formula; space group; method; saturation magnetization [T]; spin polarization ratio at the Fermi level [%]
RhNi3La2Ge4; P-4m2; r²SCAN; 0.043; 12